Computed values

Task: estimate the PBEsol result for randomly distributed substitutional Ru on Cu sites in copper dialuminide (space group I4/mcm, no. 140) (6.2 per 100 lattice sites, or 19% of the Cu sites).
Answer: d_min(Ru–Ru) 2.52 angstrom, d_min(Ru–Cu) 2.45 angstrom, d_min(Ru–Al) 2.48 angstrom, d_min(Cu–Cu) 2.30 angstrom, d_min(Cu–Al) 2.50 angstrom and d_min(Al–Al) 2.68 angstrom